{"formula": "single Al atom adsorbed on Ru(101̄0)", "xc": "RPBE", "remark": "the same calculation in r2SCAN+rVV10 missed its lab check on metal adatoms; the program warned about an electronic state; the slab's magnetism may be an artefact", "adsorption energy from the free atom (negative if bound) [eV]": -4.216}
{"formula": "one Ti adatom on strained Ta(110) (εxx = εyy = +3%)", "xc": "RPBE", "remark": "the same calculation in r2SCAN+rVV10 missed its lab check on metal adatoms; functionals disagree on its spin", "adsorption energy from the free atom (negative if bound) [eV]": -4.433}
{"formula": "one Ag adatom on strained Al(111) (εxx = εyy = +3%)", "xc": "RPBE", "remark": "the same calculation in r2SCAN+rVV10 missed its lab check on metal adatoms", "adsorption energy from the free atom (negative if bound) [eV]": -1.819}
{"formula": "single V atom adsorbed on Pd(100)", "xc": "r2SCAN+rVV10", "remark": "this method missed its lab check on metal adatoms; the adatom is metastable, as it's lower once it enters or rearranges the surface; the slab's magnetism may be an artefact", "adsorption energy from the free atom (negative if bound) [eV]": -5.187}
{"formula": "a single Os adatom on W(100)", "xc": "RPBE", "remark": "the same calculation in r2SCAN+rVV10 missed its lab check on metal adatoms", "adsorption energy from the free atom (negative if bound) [eV]": -7.605}
{"formula": "single Ta atom adsorbed on Os(0001)", "xc": "r2SCAN+rVV10", "remark": "this method missed its lab check on metal adatoms", "adsorption energy from the free atom (negative if bound) [eV]": -8.216}
{"formula": "single Ni atom adsorbed on Au(111) at a biaxial strain of −1.5%", "xc": "r2SCAN+rVV10", "remark": "this method missed its lab check on metal adatoms", "adsorption energy from the free atom (negative if bound) [eV]": -2.986}
{"formula": "one Hf adatom on a θ-TaN(0001) slab whose next N layer is wholly NH", "xc": "r2SCAN+rVV10", "remark": "this method missed its lab check on metal adatoms; it has partly or wholly broken a bond of the surface; the program warned about an electronic state; the slab's magnetism may be an artefact; an idealized termination", "adsorption energy from the free atom (negative if bound) [eV]": -8.181}